First-principles data

CrTiO4 (I41/amd, no. 141) by r²SCAN+U => largest atomic moment 1.96 μB, magnetisation 0.44 T, lead of parallel spins over the best other order 4 meV per magnetic atom
Sc3MoN4 (P2/c, no. 13) by HSE06 hybrid DFT => largest atomic moment 1.16 μB, magnetisation 0.00 T
Sc5Ge2 (C2/c, no. 15) by r2SCAN meta-GGA (remark: the magnetic order is undecided) => largest atomic moment 0.30 μB, magnetisation 0.00 T, size of the spin polarisation at Fermi level 0.00 %, lead of parallel spins over the best other order -3 meV per magnetic atom
ZrVO4 (C2/m, no. 12) by r²SCAN+U (remark: the magnetic order is undecided) => largest atomic moment 0.74 μB, magnetisation 0.00 T, lead of parallel spins over the best other order 0.0 meV per magnetic atom
ScZrCoSi2 (C2/m) by r2SCAN meta-GGA (remark: the magnetic order is undecided) => largest atomic moment 0.63 μB, magnetisation 0.07 T, size of the spin polarisation at Fermi level 27 %, lead of parallel spins over the best other order 0.0 meV per magnetic atom
Ag2ReCl6 (R-3, no. 148) by r²SCAN+rVV10 => largest atomic moment 1.78 μB, magnetisation 0.00 T, lead of parallel spins over the best other order -20 meV per magnetic atom
CoTa3S6 (P6322) by r²SCAN+rVV10 => largest atomic moment 2.04 μB, magnetisation 0.00 T, size of the spin polarisation at Fermi level 0.00 %, lead of parallel spins over the best other order -8 meV per magnetic atom
La5CoPb3 (P63/mcm) by r2SCAN meta-GGA => largest atomic moment 1.12 μB, magnetisation 0.00 T, size of the spin polarisation at Fermi level 73 %, lead of parallel spins over the best other order 15 meV per magnetic atom